Calculated properties

Calculations on a single Cu adatom at a close-packed step on Cu(100) with 50% Mg in the edge row, at every other site with transition-state theory on r2SCAN+rVV10 (remark: this method missed its lab check on barriers; the search for paths was incomplete; the adatom is metastable, as it's lower once it enters or rearranges the surface; the added element's arrangement is assumed) yield a single-path hop rate of a step-attached adatom along the step foot at 25 °C of 450 s⁻¹, a single-path hop rate of a step-attached adatom along the step foot at 100 °C of 45000 s⁻¹, a single-path hop rate of a step-attached adatom along the step foot at 250 °C of 8.3e+06 s⁻¹ and a single-path hop rate of a step-attached adatom along the step foot at 400 °C of 1.5e+08 s⁻¹.